Calculated properties

amorphous phase of InGaZnO4 (270 K/ps quench), In atom (bonded to 5 O; 3.11 Å from the defect) at interstitial H (charge +1; as a hydroxyl; nearest metals Zn at 2.5 Å, In at 2.8 Å, In at 2.8 Å, Ga at 3.0 Å and In at 3.1 Å) / r2SCAN meta-GGA (remark: such values missed their lab check, which had only other elements; a learned potential made the glass) / nuclear quadrupole interaction constant C_Q(¹¹⁵In) 173 MHz / asymmetry parameter η of the electric field gradient tensor 0.65